Simulation summary

* Ca<sub>2</sub>HgO<sub>3</sub> [Immm, #71]: DFT-LDA mean electron mass 0.31 m_e
* LaTlS<sub>2</sub> [R-3m, #166], on the lattice of LaTlSe2: mBJ (remark: doubtful) mean electron mass 5.05 m_e
* Cs3H2F [P-3m1]: GGA-PBEsol mean electron mass 0.53 m_e
* KHCl<sub>2</sub> [R-3m, #166]: HSE mean electron mass 0.50 m_e